DFT results

Formula, Space group, Functional, Shear elastic modulus [GPa], Young modulus [GPa]
LuNiSi2, "Cmcm, orthorhombic", r2SCAN, 69, 178
Heusler ScPd2Sn, Fm-3m, r2SCAN, 38, 105